First-principles data

When a single Cu adatom at an A step (with a square microfacet), with Co in every second site of its edge, of Cu(111) is calculated with transition-state theory on r2SCAN+rVV10 with PBEsol's prefactor (remark: this method missed its lab check on barriers; the added element's arrangement is assumed), the rate constant k(25 °C) per path for hops along the step's lower edge is 4.1e+06 s⁻¹, the rate constant k(100 °C) per path for hops along the step's lower edge is 6.6e+07 s⁻¹, the rate constant k(250 °C) per path for hops along the step's lower edge is 1.5e+09 s⁻¹ and the rate constant k(400 °C) per path for hops along the step's lower edge is 8.9e+09 s⁻¹. When a lone Rh adatom at a square-microfaceted A step on Ru(0001) is calculated with transition-state theory on PBEsol (remark: the same calculation in r2SCAN+rVV10 missed its lab check on barriers), the rate constant k(25 °C) per path for hops along the step's lower edge is 0.00022 s⁻¹, the rate constant k(100 °C) per path for hops along the step's lower edge is 0.43 s⁻¹, the rate constant k(250 °C) per path for hops along the step's lower edge is 2400 s⁻¹ and the rate constant k(400 °C) per path for hops along the step's lower edge is 290000 s⁻¹. When a lone Ag adatom at a B-type step edge on the Ag(111) surface is calculated with transition-state theory on RPBE with r2SCAN+rVV10's prefactor (remark: the same calculation in r2SCAN+rVV10 missed its lab check on barriers), the rate constant k(25 °C) per path for hops along the step's lower edge is 1.3e+08 s⁻¹, the rate constant k(100 °C) per path for hops along the step's lower edge is 8.5e+08 s⁻¹, the rate constant k(250 °C) per path for hops along the step's lower edge is 7.4e+09 s⁻¹ and the rate constant k(400 °C) per path for hops along the step's lower edge is 2.4e+10 s⁻¹. When a single Ag adatom at an A step (with a square microfacet) of Co(0001) is calculated with transition-state theory on r2SCAN+rVV10 with RPBE's prefactor (remark: this method missed its lab check on barriers; only a scale, as the barrier is under 3 kT), the rate constant k(400 °C) per path for hops along the step's lower edge is 1.3e+11 s⁻¹. When a lone Mo adatom at a square-microfaceted A step on Ir(111) is calculated with transition-state theory on r2SCAN+rVV10 (remark: this method missed its lab check on barriers), the rate constant k(25 °C) per path for hops along the step's lower edge is 5.3e-09 s⁻¹, the rate constant k(100 °C) per path for hops along the step's lower edge is 9.8e-05 s⁻¹, the rate constant k(250 °C) per path for hops along the step's lower edge is 7.2 s⁻¹ and the rate constant k(400 °C) per path for hops along the step's lower edge is 3600 s⁻¹. We ran transition-state theory on r2SCAN+rVV10 on one adsorbed Mo atom at a step along the close-packed direction of Mo(110) with an alternating Mo–Ta edge (remark: this method missed its lab check on barriers; the slab's magnetism may be an artefact; the added element's arrangement is assumed) and found that its rate constant k(25 °C) per path for hops along the step's lower edge is 5.5 s⁻¹, its rate constant k(100 °C) per path for hops along the step's lower edge is 1200 s⁻¹, its rate constant k(250 °C) per path for hops along the step's lower edge is 580000 s⁻¹ and its rate constant k(400 °C) per path for hops along the step's lower edge is 1.8e+07 s⁻¹. When one adsorbed Rh atom at a B-type step (triangular microfacet) of Rh(111) with an alternating Rh–Ge step edge is calculated with transition-state theory on r2SCAN+rVV10 with PBEsol's prefactor (remark: this method missed its lab check on barriers; the adatom is metastable, as it's lower once it enters or rearranges the surface; the slab's magnetism may be an artefact; the added element's arrangement is assumed), the rate constant k(25 °C) per path for hops along the step's lower edge is 0.78 s⁻¹, the rate constant k(100 °C) per path for hops along the step's lower edge is 240 s⁻¹, the rate constant k(250 °C) per path for hops along the step's lower edge is 170000 s⁻¹ and the rate constant k(400 °C) per path for hops along the step's lower edge is 6.5e+06 s⁻¹. When a single Co adatom at a B step (with a triangular microfacet) of Pt(111) is calculated with transition-state theory on PBEsol (remark: the same calculation in r2SCAN+rVV10 missed its lab check on barriers), the rate constant k(25 °C) per path for hops along the step's lower edge is 2.9e+07 s⁻¹, the rate constant k(100 °C) per path for hops along the step's lower edge is 2.6e+08 s⁻¹, the rate constant k(250 °C) per path for hops along the step's lower edge is 3.1e+09 s⁻¹ and the rate constant k(400 °C) per path for hops along the step's lower edge is 1.2e+10 s⁻¹.